First-principles data

[MACE-MPA-0 (machine-learned potential)] GaPt6Ta (Amm2, No. 38): Voigt–Reuss–Hill shear modulus = 81.03 GPa, VRH-averaged elastic modulus E = 218.8 GPa, highest zone-center phonon frequency of the computed cell = 190.0 1/cm, total energy with respect to the P4/mmm-ordered phase = 10.09 meV/atom, Voigt-Reuss-Hill Poisson ratio ν_VRH = 0.350, longitudinal acoustic velocity (polycrystalline average) = 4.308 km s⁻¹
[PET-OMAD-S (machine-learned potential)] WTaSi2C4 (P3m1, No. 156): Voigt–Reuss–Hill shear modulus = 83.49 GPa, VRH-averaged elastic modulus E = 222.3 GPa, elastic modulus C11 = 353.8 GPa, elastic modulus C12 = 126.4 GPa, elastic modulus C13 = 147.4 GPa, elastic modulus C33 = 441.2 GPa
[rVV10] C18H10Te4 (P-1, No. 2): Voigt–Reuss–Hill shear modulus = 8.04 GPa, VRH-averaged elastic modulus E = 20.95 GPa, Voigt-Reuss-Hill Poisson ratio ν_VRH = 0.303
[SevenNet-l3i5 (machine-learned potential)] Ni3PdZr2HfSb4 (Pm, No. 6): Voigt–Reuss–Hill shear modulus = 27.87 GPa, VRH-averaged elastic modulus E = 76.23 GPa, Voigt-Reuss-Hill Poisson ratio ν_VRH = 0.367, longitudinal acoustic velocity (polycrystalline average) = 3.912 km s⁻¹, S-wave velocity of the polycrystalline material = 1.791 km s⁻¹, Debye temperature ΘD from the average sound velocity = 222.7 K
[MACE-MPA-0 (machine-learned potential)] CoRu4Mo3 (Cmm2, No. 35): Voigt–Reuss–Hill shear modulus = 96.33 GPa, VRH-averaged elastic modulus E = 255.9 GPa, Voigt-Reuss-Hill Poisson ratio ν_VRH = 0.328, longitudinal acoustic velocity (polycrystalline average) = 5.864 km s⁻¹, S-wave velocity of the polycrystalline material = 2.965 km s⁻¹, Debye temperature ΘD from the average sound velocity = 408.4 K
[r2SCAN+D3(BJ)] ordered Hf0.5Ti0.5SSe (P2/m, No. 10): Voigt–Reuss–Hill shear modulus = 26.94 GPa, VRH-averaged elastic modulus E = 65.63 GPa, Voigt-Reuss-Hill Poisson ratio ν_VRH = 0.218
[PET-MAD-S 1.6 (machine-learned potential)] Ba2Lu2O5 (P4/mmm), at 20 GPa: Voigt–Reuss–Hill shear modulus = 60.70 GPa, VRH-averaged elastic modulus E = 163.4 GPa, elastic modulus C11 = 316.7 GPa, elastic modulus C12 = 186.2 GPa, elastic modulus C13 = 117.2 GPa, elastic modulus C33 = 199.1 GPa
[DFT (PBEsol)] Zn2BaP2 (P-3m1, No. 164): Voigt–Reuss–Hill shear modulus = 40.75 GPa, VRH-averaged elastic modulus E = 101.6 GPa, elastic modulus C11 = 130.2 GPa, elastic modulus C12 = 29.89 GPa, elastic modulus C13 = 36.03 GPa
[r2SCAN meta-GGA] ordered CdS0.25Te0.75 (P3m1, No. 156): Voigt–Reuss–Hill shear modulus = 13.97 GPa, VRH-averaged elastic modulus E = 37.86 GPa, elastic modulus C11 = 62.62 GPa, elastic modulus C12 = 35.75 GPa, elastic modulus C13 = 30.45 GPa
[PET-OMAD-S (machine-learned potential)] ScHf2TiC4 (P2/m): Voigt–Reuss–Hill shear modulus = 136.0 GPa, VRH-averaged elastic modulus E = 335.6 GPa, Voigt-Reuss-Hill Poisson ratio ν_VRH = 0.234, longitudinal acoustic velocity (polycrystalline average) = 6.652 km s⁻¹, S-wave velocity of the polycrystalline material = 3.921 km s⁻¹, Debye temperature ΘD from the average sound velocity = 570.1 K
[MACE-MPA-0 (machine-learned potential)] C15 Co2Zr: Voigt–Reuss–Hill shear modulus = 44.36 GPa, VRH-averaged elastic modulus E = 122.2 GPa, elastic modulus C11 = 215.4 GPa, elastic modulus C12 = 142.4 GPa, elastic modulus C44 = 50.53 GPa, Voigt-Reuss-Hill Poisson ratio ν_VRH = 0.378; vs observed: C11 233 GPa
[DFT (PBEsol)] InGa2AlAs4 (P-42m): Voigt–Reuss–Hill shear modulus = 36.80 GPa, VRH-averaged elastic modulus E = 93.19 GPa, elastic modulus C11 = 98.90 GPa, elastic modulus C12 = 49.39 GPa, elastic modulus C13 = 49.73 GPa
[PET-MAD-S 1.6 (machine-learned potential)] Ru3WNbV (P4mm, No. 99): Voigt–Reuss–Hill shear modulus = 56.61 GPa, VRH-averaged elastic modulus E = 156.3 GPa, elastic modulus C11 = 378.0 GPa, elastic modulus C12 = 131.5 GPa, elastic modulus C13 = 153.5 GPa, elastic modulus C33 = 331.3 GPa
[r2SCAN meta-GGA] CaInAsSe (R3m): Voigt–Reuss–Hill shear modulus = 6.75 GPa, VRH-averaged elastic modulus E = 19.23 GPa, elastic modulus C11 = 66.19 GPa, elastic modulus C12 = 31.72 GPa, elastic modulus C13 = 28.59 GPa
[PET-OMAD-S (machine-learned potential)] AuSbAs (P213, No. 198), using the AuBiAs cell parameters: Voigt–Reuss–Hill shear modulus = 25.03 GPa, VRH-averaged elastic modulus E = 67.01 GPa, elastic modulus C11 = 108.1 GPa, elastic modulus C12 = 49.57 GPa, elastic modulus C44 = 22.55 GPa, Voigt-Reuss-Hill Poisson ratio ν_VRH = 0.338
[rev-vdW-DF2] rock salt CaO: Voigt–Reuss–Hill shear modulus = 79.07 GPa, VRH-averaged elastic modulus E = 191.4 GPa, elastic modulus C11 = 218.5 GPa, elastic modulus C12 = 56.04 GPa, elastic modulus C44 = 77.67 GPa; vs observed: shear modulus 81 GPa (rock salt, 298 K, Hill average of single-crystal constants, ultrasonic pulse), Young's modulus 200 GPa (ceramic), C11 224 GPa (cubic), C12 59 GPa (NaCl type, single crystal, 298 K, adiabatic), C44 80.6 GPa (cubic)